| Formula | Space group | Functional | Remark | Enthalpy of formation [eV/atom] | observed |
|---|---|---|---|---|---|
| Hf1 O3 Sr1 | R-3c | HSE | - | -3.55 | Hf1 O3 Sr1 (monoclinic): formation enthalpy -1783.6 kJ/mol, or -3.6972 eV/atom (298 K) |
| Ca1 Cl1 Li1 Se1 | R3m | DFT-LDA | doubtful: it includes the strain energy of another functional's geometry | -1.75 | - |
| Si1 V5 | Cmmm | HSE | doubtful: it includes the strain energy of another functional's geometry | -0.36 | - |
| Cu2 In1 Sn3 | P-6m2 | GGA-PBEsol | - | 0.13 | - |
| ordered Sn$_{0.1}$Ge$_{0.9}$ | R3m | GGA-PBEsol | - | 0.03 | - |
| Ca1 Ge2 Pd2 | I4/mmm | r2SCAN-L | - | -0.67 | - |
| As1 Cd2 Ge2 P2 Sb1 | C2 | r²SCAN | - | -0.10 | - |
| As6 Bi2 Sn3 | R3m | r2SCAN+SOC | - | 0.02 | - |
| ordered Mg$_{0.25}$Hg$_{0.75}$O | I4/mmm | DFT-LDA | - | -1.21 | - |
| As1 Ca1 Sn2 | P4/mmm | RPA@r2SCAN | - | -0.36 | - |
| Ag2 Rh3 Zn1 | P4/mmm | r²SCAN | - | 0.12 | - |
| S3 Se3 Ti2 Zr1 | P3m1 | r²SCAN | doubtful: it includes the strain energy of another functional's geometry | -1.49 | - |
| ZrPd2Zn3 | P4mm | HSE | - | -0.51 | - |
| Ga1 Ge2 Zr1 | I4/mmm | r²SCAN | - | -0.27 | - |
| Ag2 B1 Sc1 Se4 | I-4 | MACE-MPA-0 (machine-learned potential) | - | -0.50 | - |
| Cs2HgSe | Fm-3m | SevenNet-0 (machine-learned potential) | - | -0.73 | - |